Simulation summary

compound, case, method, remark, mixing enthalpy ΔH_mix with respect to ZrTiSeS5 and ZrTiSeO5 in the same 2D structure [meV per atom]
O4SSeTiZr, isolated sheet, PBEsol, doubtful: the cell and its end members may not have kept one structure, -117.6